According to r2SCAN+rVV10 shifted to the HSE06 gap, ReTeSCl4 in I-4 has a direct optical absorption onset E$_{onset}$ at 1 μm⁻¹ of 3.30 eV, a calculated absorption edge offset above E$_g$ of 0.00 eV, a direct optical absorption onset E$_{onset}$ at 10 μm⁻¹ of 3.33 eV, an α$_{dir}$(589 nm) of 0.00 per μm and a maximum theoretical PV efficiency for a 0.5-micrometer-thick absorber (direct absorption only) of 2.3 %.
At the r2SCAN+rVV10 shifted to the HSE06 gap level, C$_7$H$_{13}$NO$_2$ in P-1, triclinic shows a direct optical absorption onset E$_{onset}$ at 1 μm⁻¹ of 6.89 eV, a calculated absorption edge offset above E$_g$ of 0.23 eV, a direct optical absorption onset E$_{onset}$ at 10 μm⁻¹ of 7.70 eV, an α$_{dir}$(589 nm) of 0.00 per μm and a maximum theoretical PV efficiency for a 0.5-micrometer-thick absorber (direct absorption only) of 0.0 %.
At the r2SCAN shifted to the HSE06 gap level, Cm$_2$O$_2$Se in P-3m1, trigonal shows a direct optical absorption onset E$_{onset}$ at 1 μm⁻¹ of 3.46 eV, a calculated absorption edge offset above E$_g$ of 0.57 eV, a direct optical absorption onset E$_{onset}$ at 10 μm⁻¹ of 3.96 eV, an α$_{dir}$(589 nm) of 0.00 per μm and a maximum theoretical PV efficiency for a 0.5-micrometer-thick absorber (direct absorption only) of 1.9 %.
At the r2SCAN shifted to the HSE06 gap + spin-orbit coupling level, radium cerium oxide (RaCeO$_3$) in Imma, orthorhombic shows a direct optical absorption onset E$_{onset}$ at 1 μm⁻¹ of 4.27 eV, a calculated absorption edge offset above E$_g$ of 0.45 eV, a direct optical absorption onset E$_{onset}$ at 10 μm⁻¹ of 4.56 eV, an α$_{dir}$(589 nm) of 0.00 per μm and a maximum theoretical PV efficiency for a 0.5-micrometer-thick absorber (direct absorption only) of 0.0 %.
According to r2SCAN shifted to the HSE06 gap, Rb2Nb3O5Cl7 in C2/c has a direct optical absorption onset E$_{onset}$ at 1 μm⁻¹ of 3.80 eV, a calculated absorption edge offset above E$_g$ of 0.10 eV, a direct optical absorption onset E$_{onset}$ at 10 μm⁻¹ of 4.03 eV, an α$_{dir}$(589 nm) of 0.00 per μm and a maximum theoretical PV efficiency for a 0.5-micrometer-thick absorber (direct absorption only) of 0.3 %.
At the r2SCAN+rVV10 shifted to the HSE06 gap level, K3InCl6 in P21/c shows a direct optical absorption onset E$_{onset}$ at 1 μm⁻¹ of 5.31 eV, a calculated absorption edge offset above E$_g$ of 0.29 eV, a direct optical absorption onset E$_{onset}$ at 10 μm⁻¹ of 5.69 eV, an α$_{dir}$(589 nm) of 0.00 per μm and a maximum theoretical PV efficiency for a 0.5-micrometer-thick absorber (direct absorption only) of 0.0 %.
At the r2SCAN+rVV10 shifted to the HSE06 gap level, C$_8$H$_{17}$NO$_2$ in P2$_1$, monoclinic shows a direct optical absorption onset E$_{onset}$ at 1 μm⁻¹ of 6.85 eV, a calculated absorption edge offset above E$_g$ of 0.13 eV, a direct optical absorption onset E$_{onset}$ at 10 μm⁻¹ of 7.64 eV, an α$_{dir}$(589 nm) of 0.00 per μm and a maximum theoretical PV efficiency for a 0.5-micrometer-thick absorber (direct absorption only) of 0.0 %.
At the r2SCAN+U shifted to the HSE06 gap level, NiAs$_2$O$_6$ in P-31m, trigonal shows a direct optical absorption onset E$_{onset}$ at 1 μm⁻¹ of 5.07 eV, a calculated absorption edge offset above E$_g$ of 0.43 eV, a direct optical absorption onset E$_{onset}$ at 10 μm⁻¹ of 5.60 eV, an α$_{dir}$(589 nm) of 0.00 per μm and a maximum theoretical PV efficiency for a 0.5-micrometer-thick absorber (direct absorption only) of 0.0 %.
According to r2SCAN shifted to the HSE06 gap, indium tin oxide (In$_4$Sn$_3$O$_{12}$) in P1, triclinic has a direct optical absorption onset E$_{onset}$ at 1 μm⁻¹ of 3.15 eV, a calculated absorption edge offset above E$_g$ of 0.40 eV, a direct optical absorption onset E$_{onset}$ at 10 μm⁻¹ of 4.11 eV, an α$_{dir}$(589 nm) of 0.00 per μm and a maximum theoretical PV efficiency for a 0.5-micrometer-thick absorber (direct absorption only) of 3.9 %.
At the r2SCAN shifted to the HSE06 gap level, SrBiPuO6 in P-31c shows a direct optical absorption onset E$_{onset}$ at 1 μm⁻¹ of 2.87 eV, a calculated absorption edge offset above E$_g$ of 0.00 eV, a direct optical absorption onset E$_{onset}$ at 10 μm⁻¹ of 2.95 eV, an α$_{dir}$(589 nm) of 0.00 per μm and a maximum theoretical PV efficiency for a 0.5-micrometer-thick absorber (direct absorption only) of 6.1 %.
According to r2SCAN shifted to the HSE06 gap, NaLiPd2F6 in R3 has a direct optical absorption onset E$_{onset}$ at 1 μm⁻¹ of 3.88 eV, a calculated absorption edge offset above E$_g$ of 0.09 eV, a direct optical absorption onset E$_{onset}$ at 10 μm⁻¹ of 3.91 eV, an α$_{dir}$(589 nm) of 0.00 per μm and a maximum theoretical PV efficiency for a 0.5-micrometer-thick absorber (direct absorption only) of 0.1 %.
At the r2SCAN shifted to the HSE06 gap level, RbGa$_2$P$_5$O$_{16}$ in Pc, monoclinic shows a direct optical absorption onset E$_{onset}$ at 1 μm⁻¹ of 7.66 eV, a calculated absorption edge offset above E$_g$ of 0.96 eV, a direct optical absorption onset E$_{onset}$ at 10 μm⁻¹ of 8.48 eV, an α$_{dir}$(589 nm) of 0.00 per μm and a maximum theoretical PV efficiency for a 0.5-micrometer-thick absorber (direct absorption only) of 0.0 %.